First-principles data

Task: estimate the hybrid DFT (HSE06) result for titanium germanide (TiGe) (F-43m) (remark: doubtful: the step to a band edge, which was taken from another method's bands, may not hold here).
Answer: calculated smallest direct gap 0.698 eV